Calculated properties

- intermetallic Fe₇Co in No. 229, +2% biaxial strain parallel to (001): WC calculated band gap Eg 0.00 eV